Calculated properties

Formula & Space group & Case & Functional & Remark & Total magnetic moment per cell [μ_B] & Largest atomic spin magnetic moment [μ_B] \\
\hline
molybdenum manganese telluride (Mo$_6$MnTe$_6$) & C2/m & neutral $\mathrm{O_{i}}$, 26-site supercell & HSE12 & not the ground state & 9.997 & 4.586 \\
AgP$_2$BiS$_6$ & P$\bar{1}$ & $\mathrm{Zr_{Bi}}$, 1 in every 4 substituted & GGA-PBEsol & - & 1 & 0.379 \\
Sr2CoReO6 & I4/m & neutral Sr vacancy, 30-atom cell & GGA-PBEsol & - & 8 & 2.499 \\
B2PSb & R3m & neutral F interstitial, 32-atom cell & LDA & doubtful: the moment doesn't fit the electron count, so bands are partly filled on this k-mesh & 0.623 & 0.095 \\